When interstitial C near the interface of SiO2 on the polar faces of 4H-SiC (model 3) (0.6 Å into the amorphous SiO2 from interface 2, the C face, (000-1), of 4H-SiC against SiO2, bonded to 1 C + 1 O at charge +2, bonded to 1 C + 1 H + 2 Si at charge -2) is calculated with HSE06 (remark: one site in one model; one charge is only metastable; includes a wider rearrangement of the stack; the defect moves or rebonds away from this site; this method missed its lab check), the transition level above valence band of 4H-SiC (-1/-2) is 3.29 eV, the transition level below conduction band of 4H-SiC (-1/-2) is -0.15 eV, the transition level above valence band of amorphous SiO2 (-1/-2) is 5.90 eV and the transition level below conduction band of amorphous SiO2 (-1/-2) is 1.57 eV.